Simulation summary

HSE06 run on NbTaO5 (space group Cm) finished: atomic volume = 18 Å^3/atom
Stillinger-Weber (force field) run on Hg2Zn2SeTe3 (space group Cm) finished: atomic volume = 30 Å^3/atom
HSE06 run on (11-20)-oriented AlInAsSb surface (space group P3m1), 4.3 Å thick film finished: E_vac − E_VBM = 5.7 eV
r2SCAN+SOC run on InAg2 (space group Pnma) finished: N(E) within ~0.4 eV of E_F = 0.276 states/eV per atom
DSH run on Lu2ScAlO6 (space group C2/m), Y substituting for Sc, 1 in 4 finished: computed largest eigenvalue gap in the neighborhood of the Fermi level = 6.599 eV, computed occupied-unoccupied gap = 6.599 eV
PBEsol run on ordered CaAl0.5Ga3.5 (space group C222) finished: atomic volume = 20 Å^3/atom
HSE06 run on Al2MoTa2W3 (space group Pm) finished: isotropic shear modulus μ (Hill approximation) = 129.8 GPa, isotropic Young's modulus in the Voigt–Reuss–Hill (VRH) scheme = 330.2 GPa, maximum zone-centre phonon frequency ω_max of the modelled cell = 340.8 cm-1, mixing enthalpy with respect to Pmm2 W3Mo3Al2 and Pmm2 W3Ta3Al2 = -42.21 meV per atom, ν (Hill average) = 0.271, isotropic aggregate V_P = 5.449 km s⁻¹
mTASK run on AlFeNaH6 (space group P312), point defect O_i^{×}, 72-atom host supercell (remark: doubtful: the cell's symmetry or starting geometry may have kept it from a lower structure) finished: highest spin moment of any atom = 0.381 μB